WMo3Se8 (P-6m2), -2% biaxial strain in the (0001) plane by rev-vdW-DF2 => m_e* 0.49 m₀
silver cyanide (R3m), +1% biaxial strain in the (11-20) plane by GLLB-SC (remark: doubtful) => m_e* 0.82 m₀